DFT results

ωB97M-V/SMD//B3LYP-D4 predicts that wet-chemical scission of the organosilicate low-k model compound Si(CH3)(OH)2–OSiH3 at its Si–O bond by two molecules of HF in aqueous medium (3 further explicit waters, etchant at 1 mol/L, its parts already together, associative path) (remark: this method missed its lab check) has a gas-phase electronic contribution to ΔG‡ at 25 °C of 52.5 kJ/mol, an implicit solvation term in ΔG‡ (25 °C) of -49.8 kJ/mol, a ZPE contribution to ΔG‡ at 25 °C of 12.5 kJ/mol, a thermal enthalpy correction to ΔG‡ (excluding ZPE) at 25 °C of -0.3 kJ/mol and an entropy term (-TΔS) of the free energy barrier at 25 °C of 53.2 kJ/mol.
ωB97M-V/SMD//B3LYP-D4 gives the reaction of HF2⁻ with Ge(GeH3)2F-H (a germanium cluster model) in water that breaks the Ge–H bond (3 further explicit waters, etchant at 1 mol/L, associative path) (remark: this method missed its lab check; ωB97M-V's barriers for Ge and SiGe are far above those from measured etch rates) a gas-phase electronic contribution to ΔG‡ at 25 °C of 7.7 kJ/mol, an implicit solvation term in ΔG‡ (25 °C) of 53.1 kJ/mol, a ZPE contribution to ΔG‡ at 25 °C of 2.2 kJ/mol, a thermal enthalpy correction to ΔG‡ (excluding ZPE) at 25 °C of 1.3 kJ/mol and an entropy term (-TΔS) of the free energy barrier at 25 °C of 53.8 kJ/mol.
ωB97M-V/SMD//B3LYP-D4 gives the aqueous oxidation of the Si-H bond of Si(AsH2)(SiH3)(OH)-H (a cluster model of silicon with arsenic) by H2O2 (3 further explicit waters, etchant at 1 mol/L, multistep oxidation) (remark: this method missed its lab check) a gas-phase electronic contribution to ΔG‡ at 25 °C of 11.0 kJ/mol, an implicit solvation term in ΔG‡ (25 °C) of 54.9 kJ/mol, a ZPE contribution to ΔG‡ at 25 °C of 2.5 kJ/mol, a thermal enthalpy correction to ΔG‡ (excluding ZPE) at 25 °C of -4.6 kJ/mol and an entropy term (-TΔS) of the free energy barrier at 25 °C of 62.8 kJ/mol.
ωB97M-V/SMD//B3LYP-D4 gives the aqueous cleavage of the Sn-O bond of Sn(OH)3-OSn(OH)3 (a cluster model of SnO2) by F⁻ (2 further explicit waters, etchant at 1 mol/L, a path on which the metal first binds the new group) (remark: this method missed its lab check; the metal has fewer neighbors than in many solids, so may react far more easily than its film; the metal may hold too few waters; ωB97M-V's barriers on metals are below measured ones; forms with a further bridge, which can be much lower, were left out) a gas-phase electronic contribution to ΔG‡ at 25 °C of 40.8 kJ/mol, an implicit solvation term in ΔG‡ (25 °C) of 4.7 kJ/mol, a ZPE contribution to ΔG‡ at 25 °C of -2.1 kJ/mol, a thermal enthalpy correction to ΔG‡ (excluding ZPE) at 25 °C of -1.3 kJ/mol and an entropy term (-TΔS) of the free energy barrier at 25 °C of 2.8 kJ/mol.